Simulation summary

Q: What does r²SCAN with semicore states give for a Zn atom (bonded to 4 O at 1.90 to 1.98 Å) in a-GaZnO (Ga:Zn = 1:5) (quenched structure 6, no defects) (remark: such values missed their lab check; a learned potential made the glass)?
A: The ⁶⁷Zn C_Q is -17.8 MHz.

Task: estimate the HSE06 on r²SCAN geometries result for a Zn atom (bonded to 4 O; 3.21 Å from the defect) at interstitial H (charge -1; as a hydroxyl; nearest metals Zn at 2.5 Å, In at 2.8 Å, Zn at 2.9 Å, Zn at 3.1 Å and In at 3.1 Å) in a-InZnO (In:Zn = 1:2) (remark: such values missed their lab check; a learned potential made the glass; it may ionize in a larger cell; metals trap two of the electrons, and in HSE06 such forms are almost never as stable as charge +1).
Answer: ⁶⁷Zn C_Q -24.7 MHz

Q: What does HSE06 on r²SCAN geometries give for a Zn atom (bonded to 4 O; 2.45 Å from the defect) at interstitial H (charge +1; as a hydroxyl; nearest metals Zn at 2.4 Å, Zn at 2.5 Å, In at 2.6 Å, In at 2.7 Å and In at 2.7 Å) in amorphous In-Zn oxide (In:Zn = 1:3) (remark: such values missed their lab check; a learned potential made the glass)?
A: The ⁶⁷Zn C_Q is 19.7 MHz.

Q: What does LAK on r²SCAN geometries give for a Zn atom (bonded to 4 O; 3.69 Å from the defect) at an O vacancy (charge +2; the missing O was bonded to 1 Ga and 3 Zn; nearest metals Zn at 2.5 Å, Zn at 2.7 Å, Zn at 2.8 Å, Zn at 2.9 Å and Ga at 3.0 Å) in amorphous Ga-Zn oxide (Ga:Zn = 1:2) (remark: such values missed their lab check; a learned potential made the glass; includes a lasting rearrangement of the glass; the sign means little, as η is near 1)?
A: The ⁶⁷Zn C_Q is -24.9 MHz.

Task: estimate the LAK on r²SCAN geometries result for a Zn atom (with a share of the trapped electrons; neighbours O at 1.95, 1.96 and 2.50 Å; nearest metal Ga at 2.34 Å; 2.27 Å from the defect) at interstitial H (charge -1; as a hydroxyl; nearest metals Zn at 2.2 Å, Zn at 2.3 Å, Zn at 2.4 Å, Zn at 2.5 Å and Zn at 2.8 Å) in amorphous Ga-Zn oxide (Ga:Zn = 1:1) (remark: such values missed their lab check; a learned potential made the glass; metals trap two of the electrons; includes a lasting rearrangement of the glass).
Answer: ⁶⁷Zn C_Q 44.1 MHz and electric-field-gradient (EFG) asymmetry η 0.48

Task: estimate the r²SCAN result for a Zn atom (bonded to 5 O; 2.56 Å from the defect) at interstitial H (charge +1; as a hydroxyl; nearest metals In at 2.4 Å, Zn at 2.4 Å, Zn at 2.5 Å, Zn at 2.6 Å and Zn at 2.7 Å) in amorphous 2:1:3 indium-gallium-zinc oxide (remark: such values missed their lab check; a learned potential made the glass).
Answer: ⁶⁷Zn C_Q -7.4 MHz and electric-field-gradient (EFG) asymmetry η 0.89

Q: What does HSE06 on r²SCAN geometries give for a Zn atom (bonded to 4 O; 2.73 Å from the defect) at interstitial H (charge -1; as a hydroxyl; nearest metals Ga at 2.4 Å, Zn at 2.5 Å, Zn at 2.7 Å, Ga at 3.2 Å and Ga at 3.2 Å) in a-GaZnO (Ga:Zn = 2:1) (remark: such values missed their lab check; a learned potential made the glass; metals trap two of the electrons)?
A: The ⁶⁷Zn C_Q is 7.9 MHz.

Q: What does LAK on r²SCAN geometries give for a Zn atom (bonded to 5 O at 2.03 to 2.43 Å) in amorphous In-Ga-Zn oxide (In:Ga:Zn = 1:1:2) (defect-free, quenched sample 8) (remark: such values missed their lab check; a learned potential made the glass)?
A: The ⁶⁷Zn C_Q is 29.9 MHz.

Q: What does r²SCAN with semicore states give for a Zn atom (bonded to 5 O at 1.98 to 2.17 Å) in amorphous In-Ga-Zn oxide (In:Ga:Zn = 3:1:1) (defect-free, quenched sample 7) (remark: such values missed their lab check; a learned potential made the glass)?
A: The ⁶⁷Zn C_Q is 24.4 MHz.

Task: estimate the LAK on r²SCAN geometries result for a Zn atom (bonded to 4 O; 3.63 Å from the defect) at an O vacancy (charge 0; the missing O was bonded to 1 In and 3 Zn; nearest metals Zn at 1.7 Å, In at 1.8 Å, Zn at 2.1 Å, Zn at 2.2 Å and Zn at 3.2 Å) in amorphous In-Zn oxide (In:Zn = 1:5) (remark: such values missed their lab check; a learned potential made the glass; includes a lasting rearrangement of the glass).
Answer: ⁶⁷Zn C_Q 21.3 MHz

Q: What does r²SCAN give for a Zn atom (neighbours O at 1.91, 1.97 and 2.01 Å; H at 1.71 Å; nearest metal Zn at 2.71 Å; 1.71 Å from the defect) at an O vacancy holding one H (charge +1; as H on metal; the missing O was bonded to 1 In, 1 Ga and 2 Zn; nearest metals Zn at 1.9 Å, Zn at 1.9 Å, In at 2.2 Å, Ga at 2.5 Å and Ga at 3.6 Å) in amorphous 1:4:1 indium-gallium-zinc oxide (remark: such values missed their lab check; a learned potential made the glass; the sign means little, as η is near 1)?
A: The ⁶⁷Zn C_Q is -17.1 MHz and the electric-field-gradient (EFG) asymmetry η is 0.90.

Q: What does r²SCAN give for a Zn atom (bonded to 5 O; 3.25 Å from the defect) at an O vacancy holding two H (charge 0; as two H on metals; the missing O was bonded to 3 In and 1 Zn; nearest metals In at 2.0 Å, Zn at 2.1 Å, In at 2.2 Å, In at 2.3 Å and Zn at 3.6 Å) in amorphous In-Ga-Zn oxide (In:Ga:Zn = 2:1:2) (remark: such values missed their lab check; a learned potential made the glass; the sign means little, as η is near 1)?
A: The ⁶⁷Zn C_Q is -16.0 MHz and the electric-field-gradient (EFG) asymmetry η is 0.95.

Q: What does LAK on r²SCAN geometries give for a Zn atom (bonded to 4 O; 3.40 Å from the defect) at an O vacancy holding one H (charge -1; as H on metal; the missing O was bonded to 3 In and 1 Ga; nearest metals In at 2.2 Å, In at 2.6 Å, Ga at 2.7 Å, In at 2.8 Å and In at 3.3 Å) in amorphous 5:1:6 indium-gallium-zinc oxide (remark: such values missed their lab check; a learned potential made the glass; it may ionize in a larger cell; metals trap two of the electrons, and in HSE06 such forms are almost never as stable as charge +1)?
A: The ⁶⁷Zn C_Q is -23.0 MHz.

Q: What does r²SCAN with semicore states give for a Zn atom (bonded to 4 O at 1.91 to 2.03 Å) in a-InZnO (In:Zn = 2:1) (quenched structure 8, no defects) (remark: such values missed their lab check; a learned potential made the glass)?
A: The ⁶⁷Zn C_Q is 22.0 MHz.

Task: estimate the LAK on r²SCAN geometries result for a Zn atom (bonded to 4 O; 3.61 Å from the defect) at an O vacancy holding one H (charge +1; as H on metal; the missing O was bonded to 1 Ga and 3 Zn; nearest metals Zn at 1.6 Å, Ga at 2.3 Å, Zn at 2.5 Å, Ga at 3.0 Å and Zn at 3.2 Å) in amorphous 1:3:6 indium-gallium-zinc oxide (remark: such values missed their lab check; a learned potential made the glass; the sign means little, as η is near 1).
Answer: ⁶⁷Zn C_Q 15.1 MHz

Q: What does LAK on r²SCAN geometries give for a Zn atom (bonded to 4 O; 3.83 Å from the defect) at interstitial H (charge +1; as a hydroxyl; nearest metals In at 2.6 Å, In at 2.6 Å, In at 2.8 Å, Zn at 2.9 Å and Zn at 3.1 Å) in a-InZnO (In:Zn = 1:1) (remark: such values missed their lab check; a learned potential made the glass)?
A: The ⁶⁷Zn C_Q is 34.7 MHz.

Q: What does r²SCAN give for a Zn atom (bonded to 4 O; to 5 O without the defect; 2.46 Å from the defect) at interstitial H (charge +1; as a hydroxyl; nearest metals Zn at 2.5 Å, In at 2.5 Å, Ga at 2.7 Å, In at 2.7 Å and In at 2.9 Å) in amorphous 2:1:1 indium-gallium-zinc oxide (remark: such values missed their lab check; a learned potential made the glass; includes a lasting rearrangement of the glass)?
A: The ⁶⁷Zn C_Q is -11.4 MHz and the electric-field-gradient (EFG) asymmetry η is 0.65.

Q: What does LAK on r²SCAN geometries give for a Zn atom (bonded to 4 O; 3.89 Å from the defect) at an O vacancy holding one H (charge -1; as H on metal; the missing O was bonded to 2 In and 2 Zn; nearest metals In at 1.7 Å, Zn at 1.9 Å, In at 2.1 Å, Zn at 2.4 Å and Ga at 3.4 Å) in amorphous InGaZnO4 quenched at 3 K/ps (remark: such values missed their lab check; a learned potential made the glass; it may ionize in a larger cell; metals trap two of the electrons, and in HSE06 such forms are almost never as stable as charge +1)?
A: The ⁶⁷Zn C_Q is 12.8 MHz.

Task: estimate the r²SCAN result for a Zn atom (with a share of the trapped electrons; neighbours O at 1.89, 1.95 and 2.11 Å; nearest metal Ga at 2.45 Å; 1.95 Å from the defect) at an O vacancy (charge 0; the missing O was bonded to 1 In, 1 Ga and 2 Zn; nearest metals Ga at 1.3 Å, Zn at 1.8 Å, Zn at 1.9 Å, In at 2.4 Å and In at 3.3 Å) in amorphous 2:3:1 indium-gallium-zinc oxide (remark: such values missed their lab check; a learned potential made the glass).
Answer: ⁶⁷Zn C_Q 25.3 MHz and electric-field-gradient (EFG) asymmetry η 0.53

Task: estimate the LAK on r²SCAN geometries result for a Zn atom (bonded to 5 O; 3.94 Å from the defect) at an O vacancy (charge 0; the missing O was bonded to 1 Ga and 2 Zn; nearest metals Ga at 1.5 Å, Zn at 1.7 Å, Zn at 2.2 Å, Zn at 3.1 Å and Zn at 3.2 Å) in amorphous 1:1:4 indium-gallium-zinc oxide (remark: such values missed their lab check; a learned potential made the glass).
Answer: ⁶⁷Zn C_Q -28.3 MHz

Q: What does HSE06 on r²SCAN geometries give for a Zn atom (bonded to 4 O; 3.76 Å from the defect) at an O vacancy holding one H (charge +1; as H on metal; the missing O was bonded to 1 In, 1 Ga and 1 Zn; nearest metals Ga at 1.8 Å, Zn at 1.9 Å, In at 2.3 Å, Ga at 3.2 Å and Ga at 3.5 Å) in amorphous 3:2:1 indium-gallium-zinc oxide (remark: such values missed their lab check; a learned potential made the glass)?
A: The ⁶⁷Zn C_Q is -21.3 MHz.